Computed values

LAK on r2SCAN geometries gives an In atom (neighbours O at 2.11, 2.12, 2.17, 2.18, 2.24 and 2.51 Å; nearest metal Ga at 3.08 Å; 5.15 Å from the defect) at an O vacancy holding one H (charge 0; as H on metal; the missing O was bonded to 2 Ga and 1 Zn; nearest metals Zn at 1.8 Å, Ga at 1.9 Å, Ga at 1.9 Å, Zn at 3.2 Å and In at 3.3 Å) in glassy InGaZnO4 (remark: a learned potential made the glass; it may ionize in a larger cell; this form is never the stable one in HSE06) a spin-up minus spin-down s-electron count in the atomic PAW sphere of 0.007 electrons, an atomic p spin population (PAW sphere) of 0.004 electrons and a nd↑ − nd↓ in the atom's PAW sphere of 0.000 electrons.
LAK on r2SCAN geometries gives an O atom (neighbours Ga at 1.89 Å (which has 4 O), In at 2.22 Å (4 O), In at 2.27 Å (5 O), In at 2.41 Å (5 O); 3.0 Å from the defect) at an O vacancy (charge +1; the missing O was bonded to 3 In; nearest metals In at 2.0 Å, In at 2.1 Å, In at 2.5 Å, Zn at 3.4 Å and Ga at 3.5 Å) in amorphous mixed oxide of indium, gallium and zinc in the atomic proportions 2:3:1 (remark: a learned potential made the glass; this form is never the stable one in HSE06) a spin-up minus spin-down s-electron count in the atomic PAW sphere of 0.010 electrons and an atomic p spin population (PAW sphere) of 0.071 electrons.
LAK on r2SCAN geometries gives a Zn atom (neighbours O at 1.87, 1.91 and 2.07 Å; nearest metal In at 2.93 Å; 2.19 Å from the defect) at an O vacancy (charge +1; the missing O was bonded to 2 In, 1 Ga and 1 Zn; nearest metals In at 2.1 Å, Zn at 2.2 Å, In at 2.4 Å, Ga at 3.0 Å and Zn at 3.1 Å) in amorphous mixed oxide of indium, gallium and zinc in the atomic proportions 1:3:2 (remark: a learned potential made the glass; this form is never the stable one in HSE06) a spin-up minus spin-down s-electron count in the atomic PAW sphere of 0.040 electrons, an atomic p spin population (PAW sphere) of 0.040 electrons and a nd↑ − nd↓ in the atom's PAW sphere of 0.008 electrons.
LAK on r2SCAN geometries predicts that a Ga atom (neighbours O at 1.82, 1.84 and 1.88 Å; nearest metal Ga at 2.80 Å; 1.48 Å from the defect) at an O vacancy (charge +1; the missing O was bonded to 3 Ga; nearest metals Ga at 1.5 Å, Ga at 2.0 Å, Ga at 2.9 Å, Zn at 3.4 Å and Ga at 3.5 Å) in amorphous Ga-Zn oxide (Ga:Zn = 2:1) (remark: a learned potential made the glass; this form is never the stable one in HSE06) has a spin-up minus spin-down s-electron count in the atomic PAW sphere of 0.050 electrons, an atomic p spin population (PAW sphere) of 0.080 electrons and a nd↑ − nd↓ in the atom's PAW sphere of 0.014 electrons.
r2SCAN gives a Zn atom (neighbours O at 1.87, 1.91, 1.98 and 2.01 Å; nearest metal Zn at 2.77 Å; 3.29 Å from the defect) at interstitial H (charge 0; as H on metal; nearest metals Zn at 1.7 Å, Zn at 1.8 Å, Zn at 2.1 Å, Zn at 3.0 Å and Zn at 3.1 Å) in amorphous In-Zn oxide (In:Zn = 1:5) (remark: a learned potential made the glass; the structure isn't a minimum in HSE06; this form is never the stable one in HSE06) a spin-up minus spin-down s-electron count in the atomic PAW sphere of -0.002 electrons, an atomic p spin population (PAW sphere) of -0.001 electrons and a nd↑ − nd↓ in the atom's PAW sphere of 0.012 electrons.
HSE06 on r2SCAN geometries gives an H atom (neighbours Ga at 1.59 Å (which has 3 O); nearest O at 2.50 and 2.60 Å) at an O vacancy holding one H (charge 0; as H on metal; the missing O was bonded to 1 In, 1 Ga and 2 Zn; nearest metals In at 1.7 Å, In at 2.2 Å, In at 2.3 Å, Zn at 2.9 Å and Ga at 3.4 Å) in amorphous mixed oxide of indium, gallium and zinc in the atomic proportions 4:2:3 (remark: a learned potential made the glass; this form is never the stable one in HSE06) a spin-up minus spin-down s-electron count in the atomic PAW sphere of 0.002 electrons.
r2SCAN gives an In atom (neighbours O at 2.15, 2.19, 2.21, 2.22, 2.36 and 2.40 Å; nearest metal In at 3.22 Å; 3.24 Å from the defect) at interstitial H (charge 0; as H on metal; nearest metals Zn at 1.7 Å, Zn at 1.9 Å, Zn at 2.5 Å, Zn at 3.1 Å and Zn at 3.1 Å) in amorphous In-Zn oxide (In:Zn = 1:1) (remark: a learned potential made the glass; the structure isn't a minimum in HSE06; this form is never the stable one in HSE06) a spin-up minus spin-down s-electron count in the atomic PAW sphere of -0.001 electrons, an atomic p spin population (PAW sphere) of -0.001 electrons and a nd↑ − nd↓ in the atom's PAW sphere of 0.000 electrons.
HSE06 on r2SCAN geometries predicts that a Ga atom (neighbours O at 1.79, 1.81 and 1.82 Å; nearest metal In at 2.85 Å; 1.85 Å from the defect) with the most spin in its sphere at an O vacancy (charge +1; the missing O was bonded to 1 In and 2 Ga; nearest metals Ga at 1.8 Å, In at 2.3 Å, Ga at 3.0 Å, Zn at 3.1 Å and Ga at 3.4 Å) in amorphous In-Ga-Zn oxide (In:Ga:Zn = 1:1:2) (remark: a learned potential made the glass; it may ionize in a larger cell; this form is never the stable one in HSE06) has a spin-up minus spin-down s-electron count in the atomic PAW sphere of 0.060 electrons, an atomic p spin population (PAW sphere) of 0.071 electrons and a nd↑ − nd↓ in the atom's PAW sphere of 0.014 electrons.
LAK on r2SCAN geometries predicts that a Ga atom (neighbours O at 1.86, 1.86, 1.97 and 2.01 Å; nearest metal Ga at 2.66 Å; 1.8 Å from the defect) at an O vacancy holding one H (charge 0; as H on metal; the missing O was bonded to 3 Ga; nearest metals Ga at 1.2 Å, Ga at 1.8 Å, Ga at 2.5 Å, Ga at 3.1 Å and Ga at 3.2 Å) in glassy Ga2O3 (remark: a learned potential made the glass; this form is never the stable one in HSE06) has a spin-up minus spin-down s-electron count in the atomic PAW sphere of 0.019 electrons, an atomic p spin population (PAW sphere) of 0.029 electrons and a nd↑ − nd↓ in the atom's PAW sphere of 0.020 electrons.
HSE06 on r2SCAN geometries predicts that a Zn atom (neighbours O at 1.89, 1.90, 2.06, 2.22 and 2.39 Å; nearest metal Ga at 2.75 Å; 2.97 Å from the defect) at interstitial H (charge 0; as H on metal; nearest metals Zn at 1.7 Å, Zn at 1.9 Å, Zn at 2.9 Å, Zn at 3.0 Å and Ga at 3.1 Å) in amorphous Ga-Zn oxide (Ga:Zn = 1:2) (remark: a learned potential made the glass; this form is never the stable one in HSE06) has a spin-up minus spin-down s-electron count in the atomic PAW sphere of -0.002 electrons, an atomic p spin population (PAW sphere) of -0.002 electrons and a nd↑ − nd↓ in the atom's PAW sphere of 0.004 electrons.
HSE06 on r2SCAN geometries predicts that a Zn atom (neighbours O at 1.97, 2.02, 2.03 and 2.03 Å; nearest metal Zn at 2.69 Å; 5.11 Å from the defect) at an O vacancy (charge +1; the missing O was bonded to 1 In and 3 Zn; nearest metals Zn at 1.9 Å, Zn at 2.0 Å, Zn at 2.1 Å, In at 2.2 Å and Zn at 3.1 Å) in a-In-Zn-O (cation ratio In:Zn = 1:3) (remark: a learned potential made the glass; it may ionize in a larger cell; this form is never the stable one in HSE06) has a spin-up minus spin-down s-electron count in the atomic PAW sphere of 0.002 electrons, an atomic p spin population (PAW sphere) of 0.002 electrons and a nd↑ − nd↓ in the atom's PAW sphere of 0.001 electrons.
r2SCAN predicts that an In atom (neighbours O at 2.06, 2.10, 2.11, 2.14 and 2.24 Å; nearest metal Ga at 2.98 Å; 6.04 Å from the defect) at an O vacancy holding one H (charge 0; as H on metal; the missing O was bonded to 2 In, 1 Ga and 1 Zn; nearest metals Ga at 1.9 Å, In at 2.4 Å, Zn at 2.5 Å, In at 2.6 Å and In at 3.6 Å) in amorphous mixed oxide of indium, gallium and zinc in the atomic proportions 3:2:1 (remark: a learned potential made the glass; it may ionize in a larger cell; this form is never the stable one in HSE06) has a spin-up minus spin-down s-electron count in the atomic PAW sphere of 0.002 electrons, an atomic p spin population (PAW sphere) of 0.000 electrons and a nd↑ − nd↓ in the atom's PAW sphere of 0.000 electrons.
HSE06 on r2SCAN geometries gives an O atom (neighbours Ga at 1.82 Å (which has 3 O), In at 2.14 Å (5 O), In at 2.20 Å (5 O), Ga at 2.34 Å (5 O); 3.16 Å from the defect) at an O vacancy (charge +1; the missing O was bonded to 1 In and 2 Ga; nearest metals Ga at 1.7 Å, In at 1.9 Å, Ga at 2.3 Å, Ga at 3.2 Å and Ga at 3.4 Å) in a-In-Ga-O (cation ratio In:Ga = 1:5) (remark: a learned potential made the glass; this form is never the stable one in HSE06) a spin-up minus spin-down s-electron count in the atomic PAW sphere of 0.004 electrons and an atomic p spin population (PAW sphere) of 0.056 electrons.
LAK on r2SCAN geometries gives an O atom (neighbours Ga at 1.90 Å (which has 4 O), Zn at 1.92 Å (4 O), In at 2.12 Å (5 O), In at 2.40 Å (6 O); 2.36 Å from the defect) at interstitial H (charge 0; as H on metal; nearest metals Zn at 1.7 Å, In at 2.5 Å, Ga at 2.6 Å, In at 2.7 Å and In at 2.7 Å) in amorphous mixed oxide of indium, gallium and zinc in the atomic proportions 2:1:1 (remark: a learned potential made the glass; this form is never the stable one in HSE06) a spin-up minus spin-down s-electron count in the atomic PAW sphere of 0.006 electrons and an atomic p spin population (PAW sphere) of 0.101 electrons.
HSE06 on r2SCAN geometries gives a Ga atom (neighbours O at 1.83, 1.88 and 1.89 Å; nearest metal Zn at 2.84 Å; 1.58 Å from the defect) with the most spin in its sphere at an O vacancy (charge +1; the missing O was bonded to 1 In and 2 Ga; nearest metals Ga at 1.6 Å, Ga at 2.0 Å, In at 2.5 Å, Zn at 3.4 Å and Zn at 3.5 Å) in amorphous mixed oxide of indium, gallium and zinc in the atomic proportions 2:1:2 (remark: a learned potential made the glass; the structure isn't a minimum in HSE06; it may ionize in a larger cell; this form is never the stable one in HSE06) a spin-up minus spin-down s-electron count in the atomic PAW sphere of 0.146 electrons, an atomic p spin population (PAW sphere) of 0.131 electrons and a nd↑ − nd↓ in the atom's PAW sphere of 0.004 electrons.
r2SCAN predicts that an O atom (neighbours Ga at 1.84 Å (which has 4 O), Ga at 1.89 Å (3 O), Ga at 1.94 Å (5 O); 2.78 Å from the defect) at an O vacancy (charge +1; the missing O was bonded to 3 Ga; nearest metals Ga at 1.6 Å, Ga at 2.3 Å, Ga at 2.5 Å, Ga at 2.9 Å and Ga at 3.3 Å) in amorphous Ga-Zn oxide (Ga:Zn = 5:1) (remark: a learned potential made the glass; it may ionize in a larger cell; this form is never the stable one in HSE06) has a spin-up minus spin-down s-electron count in the atomic PAW sphere of 0.008 electrons and an atomic p spin population (PAW sphere) of 0.028 electrons.